{"formula": "orthorhombic ordered ScGa0.5Al0.5", "sg": "Cmmm", "case": "(100) biaxial strain, ε = +2.4%", "xc": "optB86b-vdW", "mean density of states in a window of roughly ±0.2 eV centred on E_F [states/eV per atom]": 0.698, "average Fermi velocity [10⁵ m/s]": 3.015}
{"formula": "Mo2ReS5Se", "case": "2D slab", "xc": "DFT (PBE)", "mean density of states in a window of roughly ±0.2 eV centred on E_F [states/eV per atom]": 0.441}